Task: estimate the harmonic transition-state theory on optB88-vdW//rev-vdW-DF2 result for the reaction Mo((CH3)3CN)(N(CH3)2)* → Mo((CH3)3CN)* + N(CH3)2* on Mo(321) (remark: the same calculation in rev-vdW-DF2 missed its lab check on barriers).
Answer: log10 of the reverse rate coefficient in s⁻¹ per surface site at 300 °C, for unit coverages of the reacting species 2.0

Task: estimate the harmonic transition-state theory on r2SCAN+rVV10//rev-vdW-DF2 result for the reaction SiCH3* → CH3* + Si* on Si-terminated tetragonal MoSi2(112) (remark: the same calculation in rev-vdW-DF2 missed its lab check on barriers).
Answer: log10 of the reverse rate coefficient in s⁻¹ per surface site at 300 °C, for unit coverages of the reacting species -0.1